Computed values

[PBEsol0] Cd3Mg3Se5Te [P3m1, no. 156]: calculated smallest direct gap = 1.918 eV
[HSE06+D3(BJ)] Y2OS2 [P4/nmm, no. 129], at the lattice parameters of Bi2OS2: calculated smallest direct gap = 0.848 eV, shear modulus (Hill average) = 20.11 GPa, Young's modulus (Hill average) = 55.03 GPa, elastic constant C11 = 151.3 GPa, elastic constant C12 = 32.91 GPa, elastic constant C13 = 34.78 GPa
[HSE06] ordered Mg0.2Zn0.8S0.2Se0.8 [R3m, no. 160], -1.5% (10-10) biaxial strain: calculated smallest direct gap = 2.615 eV
[M06-SX] AlHgCuTe3 [Cm, no. 8]: calculated smallest direct gap = 1.286 eV